Simulation summary

* cyclo[CCH2CH2CHCHCH2CHCH]* + * → cyclo[CCH2CH2CHCCH2CHCH]* + H* over Rh(100): harmonic transition-state theory on optB88-vdW//rev-vdW-DF2 (remark: the same calculation in rev-vdW-DF2 missed its lab check on barriers) 200 °C forward rate constant, log10(k/s⁻¹) 10.6, 300 °C forward rate constant, log10(k/s⁻¹) 11.0, 400 °C forward rate constant, log10(k/s⁻¹) 11.4, log₁₀(k_−1/s⁻¹), reverse step, per site with θ = 1 for each reacting adsorbate, T = 300 °C 8.1